| Formula | Symmetry | Theory | Enthalpy of formation [eV atom⁻¹] |
|---|---|---|---|
| In2GaAlP4 | R3m | SevenNet-0+D3(BJ) (machine-learned potential) | -0.31 |